DFT results

amorphous InGaZnO4 of low density (5.24 g/cm³), In atom (bonded to 4 O; to 6 O without the defect; 2.53 Å from the defect) at an O vacancy (charge +2; the missing O was bonded to 2 In and 2 Zn; nearest metals Zn at 2.3 Å, In at 2.5 Å, Zn at 3.1 Å, Ga at 3.3 Å and In at 3.3 Å)
functional: r2SCAN
remark: such values missed their lab check, which had only other elements; a learned potential made the glass; the sign means little, as η is near 1
C_Q(¹¹⁵In): 174 MHz
EFG tensor asymmetry: 0.98